{"compound": "(011)-oriented ScSeS surface", "space_group": "P-1", "method": "DFT (r2SCAN)", "VBM depth below vacuum [eV]": 6.17}
{"compound": "(100)-oriented ZnO₂ surface", "space_group": "Pa-3", "method": "DFT (r2SCAN)", "VBM depth below vacuum [eV]": 5.38}
{"compound": "delafossite CuScO2", "space_group": "R-3m", "system": "(01-12) surface", "method": "DFT (r2SCAN)", "VBM depth below vacuum [eV]": 4.75}
{"compound": "LuHO", "space_group": "F-43m", "system": "(110) surface", "method": "DFT (r2SCAN)", "VBM depth below vacuum [eV]": 5.13}
{"compound": "Cu2Ta4O11", "space_group": "C2/c", "system": "(10-1) surface", "method": "r2SCAN+U", "VBM depth below vacuum [eV]": 5.85}
{"compound": "KNa2Pb3Mg3In3Se12", "space_group": "Imma", "system": "(310) surface", "method": "DFT (r2SCAN)", "VBM depth below vacuum [eV]": 4.89}
{"compound": "(0001)-oriented LaSiTe₃ surface", "space_group": "R-3", "method": "DFT (r2SCAN)", "VBM depth below vacuum [eV]": 6.19}
{"compound": "(121)-oriented Pt₅SeS₄ surface", "space_group": "P4₂/m", "method": "DFT (r2SCAN)", "VBM depth below vacuum [eV]": 5.65}